27R-carborundum (space group R3m) / revPBE+D3(BJ) (remark: doubtful: it includes the strain energy of another functional's geometry) / formation energy: -0.36 eV/atom; vs observed: SiC (phase not stated): formation enthalpy = -65.3 kJ/mol (298 K)
ordered WReS3.5Se0.5 (space group P3m1) / DFT (PBE) (remark: doubtful: it includes the strain energy of another functional's geometry) / formation energy: -0.54 eV/atom
ZrOSe (space group I-4m2) / MACE-MPA-0 (machine-learned potential) / formation energy: -1.73 eV/atom
AlBN3Sc (space group Cmcm) / rev-vdW-DF2 / formation energy: -1.08 eV/atom
CSiSnZr (space group P3m1) / PET-OMat-S (machine-learned potential) (remark: doubtful: the cell's symmetry or starting geometry may have kept it from a lower structure) / formation energy: 0.44 eV/atom
CuAu-ordered Ga0.5Al0.5N / DFT (PBEsol) / formation energy: -1.06 eV/atom
BaSrIrO4 (space group I4mm) / DFT (PBEsol) / formation energy: -2.01 eV/atom
BaClCu2P (space group I4mm) / DFT (PBE) / formation energy: -0.82 eV/atom
ordered HfSi0.5Ge0.5 (space group Pmmm) / DFT (PBEsol) / formation energy: -0.53 eV/atom
YScGaN3 (space group P3m1) / PET-OMAD-S+D3(BJ) (machine-learned potential) / formation energy: -1.44 eV/atom
Ni3Sn2Bi2 (space group Cm) / rSCAN (remark: doubtful: it includes the strain energy of another functional's geometry) / formation energy: -0.03 eV/atom
CdCl2 (space group P-4m2) / DFT-LDA (remark: doubtful: it relaxed to a cell whose proportions differ from the given one's by over 8%) / formation energy: -1.32 eV/atom; vs observed: CdCl2 (trigonal, R-3m): formation enthalpy = -392 kJ/mol
antimony(III) selenide, freestanding sheet / SevenNet-l3i5 (machine-learned potential) / formation energy: -0.26 eV/atom
PbHfH6 (space group C2/m) / PET-MAD-S 1.6 (machine-learned potential) / formation energy: 0.09 eV/atom
Al4Co4Pr3 (space group Cmcm) / DFT (PBE) / formation energy: -0.23 eV/atom
Ge5HfNb2Ta2 (space group R3m) / AM05 (remark: doubtful: it includes the strain energy of another functional's geometry) / formation energy: -0.14 eV/atom